Simulation summary

cubic gold diantimonide [Pa-3], Au_Sb^{×} defect, in the gold-rich limit, using a cell of 24 atoms | PET-OMat-S (machine-learned potential) | defect formation energy: 0.40 eV
monoclinic ZnMg4O5 [C2/m] | PBEsol (remark: without LO-TO splitting) | ω_max(Γ): 574 cm⁻¹
monoclinic Sb4Se3Te3 [Cm], 2D form, 3L | LDA | cleavage energy E_cl: 0.27 J/m2
orthorhombic Al2ScYN4 [Pmm2] | PBEsol | conduction-band effective mass: 0.34 m_e
tetragonal bismuth chloride oxide, 2D form, 1 layer thick | LDA | electron affinity (EA): 5.02 eV
MgZnSe2 [R3m], (11-20) surface, 6.2 Å film | PBE | electron affinity (EA): 3.60 eV
trigonal Al4GaInSb6 [P3m1], In_Sb^{×} defect (site 1 of 6), 36 atoms per supercell | PBE | mean radial displacement of the defect's first coordination shell (positive outward): -0.021 Å | largest displacement magnitude among host-lattice atoms: 0.059 Å
orthorhombic Al6P2AsSb3 [Pmm2], Al_P^{×} defect (site 2 of 2), 24 atoms per supercell | LDA (remark: doubtful: the moment doesn't fit the electron count, so bands are partly filled on this k-mesh) | M_tot per cell: 0.526 Bohr magnetons | max. atomic spin moment m_s: 0.213 Bohr magnetons
silicon nitride, film with its surfaces parallel to the (0001) planes, roughly 7 Å in thickness, outermost N sites occupied by As | LDA | computed minimum direct band gap: 1.214 eV
zinc-blende aluminium phosphide [F-43m], (110) surface, 9.7-Å-thick slab | PBE0@PBE | electron affinity (EA): 4.25 eV
monoclinic Lu2AlScLa4O12 [Cm] | HSE06 | computed band-gap energy: 5.07 eV
tetragonal Sn4Pb [I-4m2] | r²SCAN+SOC (remark: doubtful: it includes the strain energy of another functional's geometry) | formation energy: 0.06 eV atom⁻¹
trigonal indium(III) antimonide [P3m1], Al_In defect, 1 of 18 replaced | PBE | energy of substitution: -0.02 eV
HfZrTi2O8 [Pm] | PBEsol | G_VRH: 23.34 GPa | modulus of elasticity (Hill average): 59.58 GPa | formation energy referenced to the Pmc21 phases of ZrTiO4 and HfTiO4: 0.117 meV per atom | ν_VRH: 0.276 | v_L (polycrystal): 4.505 km/s | polycrystalline shear wave velocity: 2.505 km/s
In3PAsSb [Imm2], (010) surface, 8.7 Å film | PBEsol | mean distance to the closest neighbouring atom: 2.612 Å | film thickness measured between the outermost atomic centers: 7.258 Å | shortest nearest-neighbor distance: 2.511 Å
monoclinic Cr2NaS4 [P2/m], (110) surface, 11.9-Å-thick slab | PBE | net spin moment: 0.71 μ_B/atom
GaInSeTe, Se_Te^{×} defect in a sheet, 36 atoms per supercell | PBE (remark: doubtful) | ionization potential: 5.82 eV
hexagonal LiMgP [P-62m], (10-10) surface, 5.7-Å-thick slab | LAK | electron affinity (EA): 3.36 eV
CaF2-type cobalt disilicide, (111) surface, 12.3-Å-thick slab | SevenNet-0 (machine-learned potential) | surface formation energy: 0.86 J/m2
hexagonal Ti2PBr [P-6m2], (11-20) surface, 6.7-Å-thick slab | PBE | work function: 3.75 eV
rhombohedral manganese(II) titanate [R3c] | r²SCAN | computed largest gap near E_F: 1.292 eV | computed ε(lowest unoccupied) − ε(highest occupied): 1.292 eV
Ga3AlSb4 [Cm] | PBEsol | unit-cell edge length a: 14.23 Å | b lattice parameter: 8.629 Å | unit-cell parameter c: 10.31 Å
tetragonal Co3Fe2 [I4/mmm] | rSCAN | mean density of states in a window of roughly ±0.4 eV centred on E_F: 0.458 states/eV per atom | spin polarisation in the vicinity of the Fermi level: -40.37 % | max. atomic spin moment m_s: 2.957 Bohr magnetons
Mn3Ni6InGa2 [P-3m1] | r²SCAN | net spin moment: 1.22 μ_B/atom